Computed values

crystal; symmetry; functional; remark; result
C18H18N6O12; #2; r2SCAN+rVV10; -; calculated E_g^dir 2.45 eV
SiC6N4H8F6; #65; hybrid DFT (HSE06); -; "calculated E_g^dir 4.52 eV; calculated band-gap energy (incl. SOC) 4.52 eV"
CuRaAs; #194; hybrid DFT (HSE06); -; "calculated E_g^dir 0.45 eV; calculated band-gap energy (incl. SOC) 0.10 eV; calculated spin-orbit-corrected direct band-gap energy 0.39 eV"
Ag2Cs2SeS; #11; hybrid DFT (HSE06); -; "calculated E_g^dir 2.96 eV; calculated band-gap energy (incl. SOC) 2.95 eV"
CdMg2Sb2; #156; hybrid DFT (HSE06); -; "calculated E_g^dir 1.24 eV; calculated band-gap energy (incl. SOC) 0.00 eV"
Er2MgSe4; Fd-3m; hybrid DFT (HSE06); 4f levels left out; calculated E_g^dir 2.18 eV
ZnNa6Br6Cl2; #225; hybrid DFT (HSE06); -; "calculated E_g^dir 4.75 eV; calculated band-gap energy (incl. SOC) 4.69 eV"
Mn3Fr2Cl8; #12; hybrid DFT (HSE06); -; "calculated E_g^dir 4.67 eV; calculated band-gap energy (incl. SOC) 4.57 eV"
AlBr3·6H2O; #167; hybrid DFT (HSE06); -; "calculated E_g^dir 5.55 eV; calculated band-gap energy (incl. SOC) 5.51 eV"
C10H15Cl2N3Zn; P-1; hybrid DFT (HSE06); -; "calculated E_g^dir 3.73 eV; calculated band-gap energy (incl. SOC) 3.71 eV"
Ta7InO19; #188; hybrid DFT (HSE06); -; "calculated E_g^dir 3.65 eV; calculated band-gap energy (incl. SOC) 3.57 eV; calculated spin-orbit-corrected direct band-gap energy 3.57 eV"
Rb3MnH8; P63mc; hybrid DFT (HSE06); -; calculated E_g^dir 3.52 eV